Calculated properties

We ran ωB97M-V//r2SCAN+rVV10 on the reaction HfCp(NMe2)3 → Hf(C5H5)(NMe2)2* + NMe2* (HfCp(NMe2)3 = (cyclopentadienyl)tris(dimethylamido)hafnium) on bare amorphous HfO2 (1.19 nm² cell) (remark: r2SCAN+rVV10 missed its lab check on barriers; one patch of a glass that a learned potential made) and found that its transition-state energy referenced to the reactants at infinite separation is -3.22 eV.
We ran r2SCAN+rVV10 on the reaction [C4H9S]* + Ru(C6H6)(chd) → [C4H9S]Ru(C6H6)* + chd (Ru(C6H6)(chd) = (benzene)(1,3-cyclohexadiene)ruthenium) at a full inhibitor layer of butanethiol (bound by BuSH → C4H9S* + ½ H2; 6.1 per nm²) on pristine Cu(111) (in-plane cell area 1.48 nm²) (remark: not checked against measurements; from a constrained structure, not a true saddle) and found that its transition-state energy referenced to the reactants at infinite separation is 7.64 eV and its reaction barrier from the adsorbed state is 8.02 eV.